compound	theory	Sn-C distance to the leaving ligand in the reactant [Å]	total Wiberg-Mayer bond order to the leaving ligand	relaxed force constant of the bond that breaks [N/m]	Bader charge on the leaving ligand in the reactant [e]	electronic dissociation energy to unrelaxed fragments [kJ/mol]
gas-phase reaction Sn(tBu)(NMe2)3 → Sn(NMe2)3 + tBu	PBE0-D3(BJ)	2.178	0.78	182	-0.30	265
gas-phase reaction Sn(vinyl)Cl3 → SnCl3 + vinyl	PBE0-D3(BJ)	2.103	0.84	238	-0.26	321
gas-phase reaction SnMe2F2 → SnMeF2 + Me	PBE0-D3(BJ)	2.116	0.87	228	-0.29	326
gas-phase reaction SnMe3(CF3) → SnMe3 + CF3	PBE0-D3(BJ)	2.217	0.76	186	-0.54	318
gas-phase reaction Sn(iPr)Cl3 → SnCl3 + iPr	PBE0-D3(BJ)	2.149	0.81	190	-0.17	285
gas-phase reaction Sn(nPr)Cl3 → SnCl3 + nPr	PBE0-D3(BJ)	2.136	0.84	203	-0.19	303
gas-phase reaction SnMe(NH2)3 → Sn(NH2)3 + Me	PBE0-D3(BJ)	2.133	0.84	219	-0.36	325
gas-phase reaction SnMe(OMe)3 → Sn(OMe)3 + Me	PBE0-D3(BJ)	2.107	0.90	235	-0.28	334